DFT results

At the DFT-r2SCAN level, SrGaSiH (P3m1) shows a D_calc of 4.14 g/cm³ and a decomposition energy (negative if stable) of -20 meV per atom. At the DFT-r2SCAN level, BaSr2TiO5 (Immm) shows a static relative permittivity of 48. According to r2SCAN+rVV10, KMgBr3 (P63/mmc, no. 194) has an E_f of -1.8 eV/atom. According to DFT-PBE, LiMg2Sn2 (I4/mmm, no. 139) has an E_f of -0.2 eV/atom. According to r2SCAN+rVV10, TaO2(ClO2) (Pc, no. 7) has a cell volume per atom of 14 Å^3/atom. According to r2SCAN+rVV10, Cs2HgO (R3m) has a magnetic moment of 0.0 μ_B/atom. At the DFT-r2SCAN level, CaY2Al2 (Pmmn, no. 59) (no spin) shows a D_calc of 3.08 g/cm³, a cohesion energy of 3.84 eV/atom and a D(EF) of 0.956 per eV per atom. According to r2SCAN, from the optical spectrum, cubic perovskite SrIrO3 has a free-carrier plasma energy of 3.38 eV. At the r2SCAN+rVV10, averaged at 300 K level, rubidium dichloroiodide (P21/c, no. 14) shows an average hole effective mass of 2.38 mₑ. According to DFT (LDA), Li2MgSi (P63mc, no. 186) has a cell volume per atom of 16 Å^3/atom. According to DFT-HSE06, MgInPO4 (R-3, no. 148) has a theoretical direct band gap of 3.76 eV. According to DFT-HSE06, CuGe2O3(PO4) (R3) has a theoretical bandgap of 2.7 eV. At the r2SCAN+rVV10 level, YGeI (P-3m1, no. 164) shows an E_f of -1.1 eV/atom. According to PBEsol, with the gap widened to HSE06's, AlSb (F-43m) (carriers: holes) has an electronic dielectric constant with a scissor shift to the HSE06 band gap of 10.6 and a total (electronic + ionic) dielectric constant with the gap shifted to that of HSE06 of 11.9. According to DFT-HSE06, MgZnSi (F-43m) has a cell volume per atom of 18 Å^3/atom. According to HSE06+D3, LaHgI5 (C2/m, no. 12) has a cell volume per atom of 36 Å^3/atom. According to r2SCAN+rVV10, Zn2H3(BF4) (Pmn21) has a D_calc of 3.13 g/cm³, a decomposition energy (negative if stable) of 46 meV per atom and a cohesion energy of 3.59 eV/atom. According to r2SCAN, of the electrons alone, at long wavelengths, Li5BaF7 (P31c, no. 159) has a refractive index of 1.458 and a birefringence Δn of 0.001. At the r2SCAN+rVV10 level, NaYZnSe3 (Cmcm, no. 63) shows a largest principal effective mass of holes of 3.32 mₑ, a separation ΔE between the top valence band and the next lower band at the hole band edge of 0.02 eV, a smallest splitting between the lowest and next conduction bands near the conduction band minimum of 0.19 eV and a smallest energy separation to the next band among states near the valence band maximum of 0.00 eV. According to DFT-PBEsol, BaOs2B2 (I4/mmm, no. 139) has an E_f of -0.1 eV/atom. According to r2SCAN+rVV10, Li2HgSeI2 (Cmc21) has an E_f of -1.0 eV/atom. At the DFT-r2SCAN level, Ca2AgAuSb2 (Pmc21, no. 26) shows a cell volume per atom of 25 Å^3/atom. At the GW (G0W0@r2SCAN) level, Ba3ONBr (P3m1, no. 156) (start: r²SCAN) shows a theoretical bandgap of 2.2 eV. According to r2SCAN, of the electrons alone, at long wavelengths, niobium pentoxide (C2, no. 5) has a refractive index of 2.284 and a birefringence Δn of 0.029. Experiment gives Nb2O5 (B, C2/c) a refractive index of 2.64 (at 632.8 nm).